Relaxed structures from a DFT study of Fe on Nb's site in Nb (Im-3m)

They can include metastable forms and reference structures, such as a clean host or a free molecule. Learned potentials proposed many of the starting structures, and made any amorphous part.

A periodic cell (FeNb127, net moment 0.2 μB), relaxed in r2SCAN:
128
Lattice="0 13.212 0 13.212 0 0 0 0 -13.212" pbc="T T T"
Nb 0 0 -13.207
Nb 3.299 0 -13.208
Nb 6.606 0 -13.204
Nb 9.913 0 -13.208
Nb 0 3.299 -13.208
Nb 3.298 3.298 -13.207
Nb 6.606 3.299 -13.208
Nb 9.914 3.298 -13.207
Nb 0 6.606 -13.204
Nb 3.299 6.606 -13.208
Nb 9.913 6.606 -13.208
Nb 0 9.913 -13.208
Nb 3.298 9.914 -13.207
Nb 6.606 9.913 -13.208
Nb 9.914 9.914 -13.207
Nb 4.933 1.65 -11.559
Nb 8.279 1.65 -11.559
Nb 1.65 4.933 -11.559
Nb 11.562 4.933 -11.559
Nb 4.954 4.954 -11.563
Nb 8.258 4.954 -11.563
Nb 1.65 8.279 -11.559
Nb 4.954 8.258 -11.563
Nb 8.258 8.258 -11.563
Nb 11.562 8.279 -11.559
Nb 4.933 11.562 -11.559
Nb 8.279 11.562 -11.559
Nb 1.611 1.611 -11.52
Nb 11.601 1.611 -11.52
Nb 1.611 11.601 -11.52
Nb 11.601 11.601 -11.52
Fe 0 0 -9.909
Nb 3.298 0 -9.909
Nb 6.606 0 -9.909
Nb 9.914 0 -9.909
Nb 0 3.298 -9.909
Nb 3.299 3.299 -9.909
Nb 6.606 3.295 -9.909
Nb 9.913 3.299 -9.909
Nb 0 6.606 -9.909
Nb 3.295 6.606 -9.909
Nb 6.606 6.606 -9.909
Nb 9.917 6.606 -9.909
Nb 0 9.914 -9.909
Nb 3.299 9.913 -9.909
Nb 6.606 9.917 -9.909
Nb 9.913 9.913 -9.909
Nb 1.611 1.611 -8.298
Nb 4.933 1.65 -8.259
Nb 8.279 1.65 -8.259
Nb 11.601 1.611 -8.298
Nb 1.65 4.933 -8.259
Nb 11.562 4.933 -8.259
Nb 4.954 4.954 -8.255
Nb 8.258 4.954 -8.255
Nb 1.65 8.279 -8.259
Nb 4.954 8.258 -8.255
Nb 8.258 8.258 -8.255
Nb 11.562 8.279 -8.259
Nb 1.611 11.601 -8.298
Nb 4.933 11.562 -8.259
Nb 8.279 11.562 -8.259
Nb 11.601 11.601 -8.298
Nb 0 0 -6.611
Nb 3.299 0 -6.61
Nb 6.606 0 -6.614
Nb 9.913 0 -6.61
Nb 0 3.299 -6.61
Nb 3.298 3.298 -6.611
Nb 6.606 3.299 -6.61
Nb 9.914 3.298 -6.611
Nb 0 6.606 -6.614
Nb 3.299 6.606 -6.61
Nb 6.606 6.606 -6.607
Nb 9.913 6.606 -6.61
Nb 0 9.913 -6.61
Nb 3.298 9.914 -6.611
Nb 6.606 9.913 -6.61
Nb 9.914 9.914 -6.611
Nb 1.65 1.65 -4.976
Nb 11.562 1.65 -4.976
Nb 4.954 1.654 -4.955
Nb 8.258 1.654 -4.955
Nb 1.654 4.954 -4.955
Nb 4.956 4.956 -4.953
Nb 8.256 4.956 -4.953
Nb 11.558 4.954 -4.955
Nb 1.654 8.258 -4.955
Nb 4.956 8.256 -4.953
Nb 8.256 8.256 -4.953
Nb 11.558 8.258 -4.955
Nb 1.65 11.562 -4.976
Nb 4.954 11.558 -4.955
Nb 8.258 11.558 -4.955
Nb 11.562 11.562 -4.976
Nb 0 0 -3.303
Nb 3.295 0 -3.303
Nb 6.606 0 -3.303
Nb 9.917 0 -3.303
Nb 0 3.295 -3.303
Nb 3.299 3.299 -3.303
Nb 6.606 3.302 -3.303
Nb 9.913 3.299 -3.303
Nb 0 6.606 -3.303
Nb 3.302 6.606 -3.303
Nb 6.606 6.606 -3.303
Nb 9.91 6.606 -3.303
Nb 0 9.917 -3.303
Nb 3.299 9.913 -3.303
Nb 6.606 9.91 -3.303
Nb 9.913 9.913 -3.303
Nb 4.954 1.654 -1.651
Nb 8.258 1.654 -1.651
Nb 1.654 4.954 -1.651
Nb 4.956 4.956 -1.653
Nb 8.256 4.956 -1.653
Nb 11.558 4.954 -1.651
Nb 1.654 8.258 -1.651
Nb 4.956 8.256 -1.653
Nb 8.256 8.256 -1.653
Nb 11.558 8.258 -1.651
Nb 4.954 11.558 -1.651
Nb 8.258 11.558 -1.651
Nb 1.65 1.65 -1.63
Nb 11.562 1.65 -1.63
Nb 1.65 11.562 -1.63
Nb 11.562 11.562 -1.63
Nb 6.606 6.606 0.001

A periodic cell (FeNb127, net moment 0.1 μB), relaxed in RPBE:
128
Lattice="0 13.3158 0 13.3158 0 0 0 0 -13.3158" pbc="T T T"
Nb 0 0 -13.311
Nb 3.323 0 -13.31
Nb 6.658 0 -13.308
Nb 9.993 0 -13.31
Nb 0 3.323 -13.31
Nb 3.322 3.322 -13.308
Nb 6.658 3.325 -13.312
Nb 9.994 3.322 -13.308
Nb 0 6.658 -13.308
Nb 3.325 6.658 -13.312
Nb 6.658 6.658 -13.314
Nb 9.991 6.658 -13.312
Nb 0 9.993 -13.31
Nb 3.322 9.994 -13.308
Nb 6.658 9.991 -13.312
Nb 9.994 9.994 -13.308
Nb 4.993 4.993 -11.654
Nb 8.323 4.993 -11.654
Nb 4.993 8.323 -11.654
Nb 8.323 8.323 -11.654
Nb 1.617 1.617 -11.604
Nb 11.699 1.617 -11.604
Nb 4.974 1.663 -11.649
Nb 8.342 1.663 -11.649
Nb 1.663 4.974 -11.649
Nb 11.653 4.974 -11.649
Nb 1.663 8.342 -11.649
Nb 11.653 8.342 -11.649
Nb 1.617 11.699 -11.604
Nb 4.974 11.653 -11.649
Nb 8.342 11.653 -11.649
Nb 11.699 11.699 -11.604
Fe 0 0 -9.987
Nb 3.324 0 -9.987
Nb 6.658 0 -9.987
Nb 9.991 0 -9.987
Nb 0 3.324 -9.987
Nb 3.323 3.323 -9.987
Nb 6.658 3.321 -9.987
Nb 9.993 3.323 -9.987
Nb 0 6.658 -9.987
Nb 3.321 6.658 -9.987
Nb 6.658 6.658 -9.987
Nb 9.995 6.658 -9.987
Nb 0 9.991 -9.987
Nb 3.323 9.993 -9.987
Nb 6.658 9.995 -9.987
Nb 9.993 9.993 -9.987
Nb 1.617 1.617 -8.37
Nb 11.699 1.617 -8.37
Nb 1.617 11.699 -8.37
Nb 11.699 11.699 -8.37
Nb 4.974 1.663 -8.324
Nb 8.342 1.663 -8.324
Nb 1.663 4.974 -8.324
Nb 4.993 4.993 -8.32
Nb 8.323 4.993 -8.32
Nb 11.653 4.974 -8.324
Nb 1.663 8.342 -8.324
Nb 4.993 8.323 -8.32
Nb 8.323 8.323 -8.32
Nb 11.653 8.342 -8.324
Nb 4.974 11.653 -8.324
Nb 8.342 11.653 -8.324
Nb 0 0 -6.662
Nb 3.323 0 -6.664
Nb 6.658 0 -6.666
Nb 9.993 0 -6.664
Nb 0 3.323 -6.664
Nb 3.322 3.322 -6.665
Nb 6.658 3.325 -6.662
Nb 9.994 3.322 -6.665
Nb 0 6.658 -6.666
Nb 3.325 6.658 -6.662
Nb 6.658 6.658 -6.66
Nb 9.991 6.658 -6.662
Nb 0 9.993 -6.664
Nb 3.322 9.994 -6.665
Nb 6.658 9.991 -6.662
Nb 9.994 9.994 -6.665
Nb 1.663 1.663 -5.013
Nb 4.993 1.667 -4.994
Nb 8.323 1.667 -4.994
Nb 11.653 1.663 -5.013
Nb 1.667 4.993 -4.994
Nb 4.994 4.994 -4.993
Nb 8.322 4.994 -4.993
Nb 11.649 4.993 -4.994
Nb 1.667 8.323 -4.994
Nb 4.994 8.322 -4.993
Nb 8.322 8.322 -4.993
Nb 11.649 8.323 -4.994
Nb 4.993 11.649 -4.994
Nb 8.323 11.649 -4.994
Nb 1.663 11.653 -5.013
Nb 11.653 11.653 -5.013
Nb 0 0 -3.329
Nb 3.321 0 -3.329
Nb 6.658 0 -3.329
Nb 9.995 0 -3.329
Nb 0 3.321 -3.329
Nb 3.325 3.325 -3.329
Nb 6.658 3.327 -3.329
Nb 9.991 3.325 -3.329
Nb 0 6.658 -3.329
Nb 3.327 6.658 -3.329
Nb 6.658 6.658 -3.329
Nb 9.989 6.658 -3.329
Nb 0 9.995 -3.329
Nb 3.325 9.991 -3.329
Nb 6.658 9.989 -3.329
Nb 9.991 9.991 -3.329
Nb 4.993 1.667 -1.664
Nb 8.323 1.667 -1.664
Nb 1.667 4.993 -1.664
Nb 4.994 4.994 -1.665
Nb 8.322 4.994 -1.665
Nb 11.649 4.993 -1.664
Nb 1.667 8.323 -1.664
Nb 4.994 8.322 -1.665
Nb 8.322 8.322 -1.665
Nb 11.649 8.323 -1.664
Nb 4.993 11.649 -1.664
Nb 8.323 11.649 -1.664
Nb 1.663 1.663 -1.645
Nb 11.653 1.663 -1.645
Nb 1.663 11.653 -1.645
Nb 11.653 11.653 -1.645
